Calculated properties

In2PAs (space group P-3m1, trigonal) (ordered, space group P-3m1, 25% unlike pairs) was studied in DFT-LDA (remark: doubtful: it includes the strain energy of another functional's geometry), where its energy relative to the P-3m1 order with 12% unlike pairs equals -0.973 meV/atom.